Simulation summary

According to PET-OMAD-S (machine-learned potential), N7Sc6Y (I4/mmm) (remark: without LO-TO splitting) has a maximum zone-center phonon frequency (no LO-TO splitting) of 629 cm-1.
According to DFT-LDA, IrSnTa (F-43m) has a V/N of 19.3 Å3/atom.
At the r²SCAN level, Ag2BaSe4Si (I222) shows a V/N of 26.5 Å3/atom.
At the WC level, Al2GaN4Sc (Cmmm) shows a hole conductivity effective mass (directional harmonic mean) of 0.597 m0.
According to r²SCAN, Ga2SiTe (I-42d) (+2% uniaxial strain along [001]) (remark: without LO-TO splitting) has a maximum zone-center phonon frequency (no LO-TO splitting) of 405 cm-1.
At the SevenNet-0 (machine-learned potential) level, Ba3Mg4O7 (Immm) shows a lowest q = 0 optical phonon frequency ν_opt (minus sign if imaginary) of -302.8 cm-1.
According to rSCAN, AgInTiZr (P4mm) (on the lattice of ZrTiCuIn) (remark: doubtful) has a Fermi-surface average of vF of 3.408 10⁵ m/s.
At the GGA-PBEsol level, CMgZr2 (R-3m) (on the lattice of MgTi2C) shows a ρ × λ parallel to the c axis of 32.62 10⁻¹⁶ Ω m².
According to DFT-LDA, S2SeZr3 (R32) has a ΔEf of -1.77 eV atom⁻¹.
At the MACE-MPA-0 (machine-learned potential) level, Cu2CdSnSTe3 (Cm) (at 0.5 GPa) shows a V/N of 28.3 Å3/atom.
According to r²SCAN, As2SbSc6Se3 (C2/m) has a density of 5.069 g/cm3, a ⟨dNN⟩ of 2.716 Å, a lattice constant a of 12.37 Å, a unit cell dimension b of 5.545 Å, a lattice parameter c of 7.829 Å and a cell angle beta (conventional cell) of 108.3 deg.
At the HSE level, Be2Se3TeZn2 (R3m) shows an electron effective mass m* of 0.18 m0.
At the MACE-MPA-0 (machine-learned potential) level, AlNi5 (Cmmm) (-4.5% uniaxial strain along [001], other dimensions held) shows an E_strain of 17.57 meV/atom and a uniaxial tensile stress (negative in compression) of -11.86 GPa.
According to r²SCAN, lanthanum tungsten nitride (Cmcm) has a highest Γ-point phonon frequency of the simulation cell of 959.0 cm-1.
According to r²SCAN, Rh4RuTi5 (P4/mmm) has a V/N of 14.7 Å3/atom.
At the PET-OMat-S (machine-learned potential) level, InAl3PSb3 (R3m) shows a V/N of 29.0 Å3/atom.
According to GGA-PBEsol, ScIn4N5 (I-4m2) has a Hill-averaged shear modulus GH of 49.12 GPa, a Hill Young's modulus EH of 131.7 GPa, an elastic stiffness constant C11 of 227.8 GPa, an elastic stiffness constant C12 of 69.17 GPa and an elastic stiffness constant C13 of 118.9 GPa.
At the r²SCAN level, AlCuMo2 (P4/mmm) (on the lattice of Ti2CuAl) shows a lowest q = 0 optical phonon frequency ν_opt (minus sign if imaginary) of 125.3 cm-1.
According to GGA-PBEsol, AgTiZr (I4mm) has a V/N of 18.6 Å3/atom.
At the r²SCAN level, In3Ga2N4As (R3m) (+0.75% uniaxial strain along [0001]) shows a ⟨ε⊥⟩ of -0.180 %.
At the r2SCAN+D3(BJ)-ATM level, ScZn2BiO6 (R3) shows an ε(0) of 19.7.
At the GGA-PBEsol level, chalcopyrite BCuSe2 shows a ΔEf of -0.13 eV atom⁻¹.
At the TPSS level, ZrAgCu4 (F-43m) shows a D(E) averaged from about 0.2 eV below to about 0.2 eV above EF of 0.552 states/eV per atom.
At the GGA-PBEsol level, CaLuNO (Pmma) shows a ΔEf of -2.29 eV atom⁻¹.